{"compound": "Lu2Mn2O7", "space_group": "Fd-3m", "method": "r2SCAN+U", "energy cost of O2 loss [eV per molecule]": 2.81, "first-step weight loss due to O2 release [%]": 2.8}